DFT results

Within r²SCAN, a sheet of CoI2 is found to have an ionization energy of 5.99 eV.
TiMo3N4 (space group P2/m) was studied in r²SCAN, where its lattice constant a equals 4.933 Å, its lattice constant b equals 2.858 Å, its lattice constant c equals 5.621 Å, its density equals 8.207 g/cm³, its mean distance to the nearest neighbour equals 2.150 Å and its β of the conventional cell equals 90.17 °.
NaInO₂ (space group I4̄2d, #122) was studied in GGA-PBEsol, where its hole mass (harmonic mean over directions) equals 0.878 m_e.
Within r²SCAN, GeO₂ (space group Pnma, #62) is found to have a density of 5.721 g/cm³, a mean distance to the nearest neighbour of 1.879 Å, a lattice constant a of 9.204 Å, a lattice constant b of 2.874 Å, a lattice constant c of 4.592 Å and a mean distance from the Ge site to its 7 nearest neighbours of 2.040 Å. Experimentally, GeO2 (phase not stated) has a density of 4.228 g/cm³ (298 K).
AlNb₂Mo (space group Immm, #71) was studied in RPA@r2SCAN, where its energy of formation equals -0.14 eV/atom.
Within vdW-DF-C09, AuAl₂S₃I (space group Cm, #8) (remark: doubtful: it includes the strain energy of another functional's geometry) is found to have an energy of formation of -0.86 eV/atom.
Within PET-OMat-S (machine-learned potential), HgSn₄S₂Te₃ (space group I4/mmm, #139) is found to have a lowest optical phonon at the zone centre (negative if imaginary) of -93.23 cm⁻¹.
Within MACE-MPA-0 (machine-learned potential), HfPdAg (space group I4mm, #107) is found to have a shear modulus (Hill average) of 51.07 GPa, a Young's modulus (Hill average) of 137.5 GPa, an elastic constant C11 of 175.0 GPa, an elastic constant C12 of 144.2 GPa, an elastic constant C13 of 109.7 GPa and an elastic constant C33 of 277.2 GPa.
Within SevenNet-0 (machine-learned potential), Cs₂BaCd₂Se₄ (space group C2/m, #12) is found to have a volume of 37.0 Å³/atom.
Sc4FePt (space group P4/mmm) was studied in DFT-LDA (remark: doubtful: it includes the strain energy of another functional's geometry), where its energy of formation equals -0.45 eV/atom.
CsY2TlTe4 (space group P-6m2) was studied in GGA-PBEsol, where its hole mass (harmonic mean over directions) equals 0.542 m_e.
Within WC, ordered PbSn₀.₅Si₀.₅Sb₂ (space group I4̄, #82) (remark: doubtful: it includes the strain energy of another functional's geometry) is found to have an energy of formation of 0.14 eV/atom.
Within r2SCAN+D3(BJ), WMo₂Se₄Te₂ (space group P3m1, #156) (uniaxially strained by +2.4% along [112̄0]) is found to have a volume of 23.0 Å³/atom.
Ti₃MnPd₄ (space group P4/mmm, #123) was studied in MS-PBEl, where its density of states within about 0.2 eV of the Fermi level equals 0.561 states/eV per atom.
Zr₃S₂Te₄ (space group P3m1, #156) was studied in r2SCAN+rVV10, where its density of states within about 0.2 eV of the Fermi level equals 0.148 states/eV per atom.
CaFe3O4 (space group Pm-3m) (spins 120° order) was studied in r²SCAN, where its density of states within about 0.2 eV of the Fermi level equals 0.473 states/eV per atom, its largest spin moment on one atom equals 3.481 μB and its energy relative to the parallel start equals 103.5 meV per Fe atom.